Simulation summary

Crystal  Symmetry  System  Functional  Remark  Surface energy σ [J m⁻²]
monoclinic ZnLiKTe$_2$(110) surface  No. 12  thickness t = 8.3 Å  optB86b-vdW+U  doubtful: it includes the strain energy of another functional's geometry  0.51